Q: What does r2SCAN + transition-state theory give for an O vacancy in amorphous InGaZnO4 of low density (4.75 g/cm³) (168-atom sample no. 3) (remark: a learned potential made the glass; not checked against measurements)?
A: The base-10 logarithm of the defect diffusivity in cm²/s at 100 °C, Fermi energy at the conduction band edge, with trapping at charge 0 is -21.6, the base-10 logarithm of the defect diffusivity in cm²/s at 200 °C, Fermi energy at the conduction band edge, with trapping at charge 0 is -17.0, the base-10 logarithm of the defect diffusivity in cm²/s at 300 °C, Fermi energy at the conduction band edge, with trapping at charge 0 is -14.0 and the base-10 logarithm of the defect diffusivity in cm²/s at 400 °C, Fermi energy at the conduction band edge, with trapping at charge 0 is -11.9.